V solute at the Σ3 (111)[1-10] STGB in fcc Cu, solute coverage of one atom per 0.66 nm² by r2SCAN (remark: not checked against measurements) → free-surface segregation energy from a substitutional site in bulk Cu (negative if bound) (solute at its most stable site on either fracture surface) 0.00 eV